1. HfTi5Cr6C9 in No. 8: r2SCAN meta-GGA bulk modulus K 188 GPa
2. Sr3PBr3 in I4132: r²SCAN+rVV10 net spin moment 0.00 μB/atom
3. CuMg2AlTe4 in No. 82: r2SCAN meta-GGA ΔEf -0.72 eV/atom
4. Ti3VC4 in Pm-3m, dilute Cu solute: r2SCAN meta-GGA enthalpy of solution of Cu 2.53 eV, Cu dissolution enthalpy under solute-saturated conditions 2.53 eV, change in supercell volume due to one Cu atom 9.2 Å³, change in heat of solution ΔH_sol on going from the elemental reference to saturation 0.00 eV
5. Ir2ZrAl(111) surface in No. 123, sites: 2: RPA, on RPBE's structures CO adsorption energy E_ads calculated within the random-phase approximation (RPA) -1.27 eV
6. In6Zr9N13 in No. 160: r2SCAN meta-GGA density ρ 6.55 g/cm³, energy above the convex hull of competing phases 44 meV/atom, atomisation energy per atom 5.88 eV/atom, DOS(EF) 0.13 per eV per atom
7. K2HgGeSe4 in No. 121: HSE06 hybrid DFT theoretical Eg^dir 2.43 eV, theoretical band gap with SOC 2.25 eV
8. LiMg4SbTe3 in No. 160: r²SCAN+rVV10 atomic volume 30.6 Å^3/atom
9. Ni2Cu4Sn5 in No. 15: DFT-LDA atomic volume 16.3 Å^3/atom
10. TaWSi3P in Amm2: r2SCAN meta-GGA net spin moment 0.00 μB/atom
11. Ti6Nb21C26 in Fm-3m: r2SCAN meta-GGA ΔEf -0.73 eV/atom
12. NaGaGeO4 in I-4: r2SCAN meta-GGA net spin moment 0.00 μB/atom